First-principles data

At the r2SCAN level, a free-standing (110) slab, 0.7 nm thick, of Ta (Im-3m) (thickness: 3 atomic layers, adsorbate: O (ordered, top side only), coverage: 6.5 atoms/nm²) shows an optimized spacing between layers 1 and 2, counted from the top surface of 2.315 Å and an optimized spacing between layers 2 and 3, counted from the top surface of 2.234 Å. At the r2SCAN level, a free-standing (111) slab, 0.77 nm thick, of RhAl (Pm-3m) (9 atomic planes thick, aluminum outermost on each side) shows an optimized spacing between layers 1 and 2, counted from the top surface of 0.822 Å, an optimized spacing between layers 2 and 3, counted from the top surface of 0.661 Å and an optimized spacing between layers 3 and 4, counted from the top surface of 1.041 Å. According to PBEsol, a free-standing (100) slab, 1.76 nm thick, of Pt (Fm-3m) (9 ML thick) has an optimized spacing between layers 1 and 2, counted from the top surface of 1.903 Å, an optimized spacing between layers 2 and 3, counted from the top surface of 1.943 Å and an optimized spacing between layers 3 and 4, counted from the top surface of 1.956 Å. According to r2SCAN, a free-standing 1.29 nm thick (100) film of NiAl (Pm-3m) (9 atomic layers, both faces Al-terminated, with 6.1 N atoms/nm² adsorbed in an ordered layer on the top face) has an optimized spacing between layers 1 and 2, counted from the top surface of 1.492 Å, an optimized spacing between layers 2 and 3, counted from the top surface of 1.413 Å and an optimized spacing between layers 3 and 4, counted from the top surface of 1.410 Å. At the r2SCAN level, a free-standing (111) slab, 0.71 nm thick, of Al3Sc (Pm-3m) (thickness: 3 atomic layers, adsorbate: F (ordered, top side only), coverage: 3.5 atoms/nm²) shows an optimized spacing between layers 1 and 2, counted from the top surface of 2.385 Å and an optimized spacing between layers 2 and 3, counted from the top surface of 2.426 Å. According to r2SCAN, a free-standing (100) slab, 0.62 nm thick, of Ag (Fm-3m) (3 ML thick) has an optimized spacing between layers 1 and 2, counted from the top surface of 2.016 Å and an optimized spacing between layers 2 and 3, counted from the top surface of 2.016 Å. At the r2SCAN level, a free-standing 0.84 nm thick (10-10) film of MoP (P-6m2) (6 atomic layers, unlike faces with the top one P-terminated, with 9.7 N atoms/nm² adsorbed in an ordered layer on the top face) (remark: the adsorbed layer is unstable against desorbing as molecules) shows an optimized spacing between layers 1 and 2, counted from the top surface of 1.013 Å, an optimized spacing between layers 2 and 3, counted from the top surface of 1.879 Å and an optimized spacing between layers 3 and 4, counted from the top surface of 0.979 Å. At the r2SCAN level, a free-standing 0.27 nm thick (110) film of Ir (Fm-3m) (2 atomic layers) shows an optimized spacing between layers 1 and 2, counted from the top surface of 0.845 Å. At the r2SCAN level, a free-standing (100) slab, 1.77 nm thick, of CoSi2 (Fm-3m) (13 atomic planes thick, silicon outermost on each side) shows an optimized spacing between layers 1 and 2, counted from the top surface of 1.300 Å, an optimized spacing between layers 2 and 3, counted from the top surface of 1.330 Å and an optimized spacing between layers 3 and 4, counted from the top surface of 1.314 Å. According to r2SCAN, a free-standing (110) slab, 1.88 nm thick, of Nb (Im-3m) (8 ML thick) has an optimized spacing between layers 1 and 2, counted from the top surface of 2.248 Å, an optimized spacing between layers 2 and 3, counted from the top surface of 2.348 Å and an optimized spacing between layers 3 and 4, counted from the top surface of 2.345 Å. At the r2SCAN level, a free-standing (100) slab, 0.51 nm thick, of NiSi (Pnma) (8-atomic-layer slab, Si-terminated on both sides, unrelaxed spacing of 0.87 Å to the subsurface Ni layer) shows an optimized spacing between layers 1 and 2, counted from the top surface of 0.796 Å, an optimized spacing between layers 2 and 3, counted from the top surface of 0.042 Å and an optimized spacing between layers 3 and 4, counted from the top surface of 0.821 Å. At the r2SCAN level, a free-standing (100) slab, 1.71 nm thick, of Rh (Fm-3m) (9 ML thick) shows an optimized spacing between layers 1 and 2, counted from the top surface of 1.820 Å, an optimized spacing between layers 2 and 3, counted from the top surface of 1.908 Å and an optimized spacing between layers 3 and 4, counted from the top surface of 1.916 Å.